With r2SCAN+rVV10, we obtain for a (001) slab of Ti4TaWRe2Cd2 (space group P4mm, no. 99) a surface energy of 1.10 J/m².

Calculations on a (110) slab of D03 TaW3 with r²SCAN yield a surface energy of 3.38 J/m².

With r²SCAN, we obtain for a (010) slab of Li3Ta8Ir8Al3Sn5 (space group Pmm2, no. 25) a surface energy of 2.49 J/m².

With r²SCAN, we obtain for the (011) surface of TlIn18Sb5S36 (space group Pm) (remark: perhaps lowered by a distortion) a surface energy of 0.26 J/m².

Calculations on a (112) slab of Ta2NiOs3Rh2 (space group P4mm, no. 99) (non-spin-polarized) with r²SCAN yield a surface energy of 2.70 J/m².

Calculations on a (11-20) slab of AlSi3C3N (space group P3m1, no. 156) with r²SCAN yield a surface energy of 2.91 J/m².

Calculations on a (110) slab of Li2FeAlO4 (space group C2221, no. 20) with r2SCAN+U yield a surface energy of 1.24 J/m².

With r²SCAN, we obtain for a (013) slab of Fe3GaB4 (space group Pmmm, no. 47) a surface energy of 1.35 J/m².

With r²SCAN, we obtain for the (110) surface of Zn4PoSe3 (space group I-42m) a surface energy of 0.34 J/m².

Calculations on a (10-12) slab of WB2S4 (space group P-6m2, no. 187) with r2SCAN+rVV10 (remark: may be polar) yield a surface energy of 1.29 J/m².

Calculations on a (001) slab of GeSiH2Cl2 (space group Pmmn, no. 59) with r²SCAN yield a surface energy of 0.02 J/m².

Calculations on the (100) surface of Hf2Pt2Cu2InAl (space group P-4m2) with r²SCAN yield a surface energy of 1.68 J/m².

With PBEsol, we obtain for a (110) slab of Ba6Mg23 (space group Fm-3m, no. 225) a surface energy of 0.65 J/m².

Calculations on a (100) slab of NaBiTe2 (space group Fd-3m, no. 227) with r2SCAN+rVV10 yield a surface energy of 0.34 J/m².

With r²SCAN, we obtain for a (111) slab of Gd2B5 (space group P21/c, no. 14) a surface energy of 1.54 J/m².

Calculations on a (0001) slab of Zr11C10O2 (space group P-3m1, no. 164) with r²SCAN yield a surface energy of 0.30 J/m².

With r²SCAN, we obtain for a (110) slab of Nb3N5 (space group Cmcm, no. 63) a surface energy of 1.05 J/m².

Calculations on the (10-10) surface of Li3La3Ni2Ge (space group P-62m) (no spin) with r²SCAN yield a surface energy of 0.74 J/m².

Calculations on a (11-20) slab of Ta3IrAl2 (space group P6/mmm, no. 191) with r²SCAN yield a surface energy of 2.46 J/m².

Calculations on a (331) slab of Pm2Ti2O7 (space group Fd-3m, no. 227) with r²SCAN yield a surface energy of 1.21 J/m².

Calculations on the (10-11) surface of InRh12Sb10Se13 (space group P3) with r2SCAN+rVV10 yield a surface energy of 1.14 J/m².

With r²SCAN, we obtain for a (130) slab of silver metaborate (space group Cc, no. 9) (remark: may be polar) a surface energy of 0.57 J/m².

Calculations on a (111) slab of ordered GaSb0.125As0.875 (space group F-43m, no. 216) with r²SCAN (remark: may be polar) yield a surface energy of 0.96 J/m².

Calculations on a (10-1) slab of Sm4RhSn4 (space group C2/m, no. 12) with r²SCAN yield a surface energy of 0.95 J/m².

With r2SCAN+rVV10, we obtain for the (021) surface of Ge2SiSe4Br4 (space group P2221) a surface energy of 0.12 J/m².

With r²SCAN, we obtain for the (11-22) surface of Hf3Nb4N8 (space group P63/mmc) a surface energy of 2.43 J/m².

Calculations on a (10-1) slab of Cs7Zn12InSe16 (space group P1, no. 1) with r2SCAN+rVV10 yield a surface energy of 0.43 J/m².

Calculations on the (111) surface of Pt6CuGa (space group Fm-3m) with r²SCAN yield a surface energy of 1.54 J/m².

Calculations on a (11-1) slab of Rb5Gd2Sc3O10 (space group C2/m, no. 12) with r2SCAN+rVV10 yield a surface energy of 0.83 J/m².

Calculations on the (131) surface of Ac3O3(BO3) (space group Cmc21) with r²SCAN yield a surface energy of 0.75 J/m².

With r²SCAN, we obtain for a (0001) slab of B10O9N4 (space group P-6, no. 174) a surface energy of 0.04 J/m².

With r²SCAN, we obtain for the (11-21) surface of ThNi5 (space group P6/mmm) a surface energy of 2.08 J/m².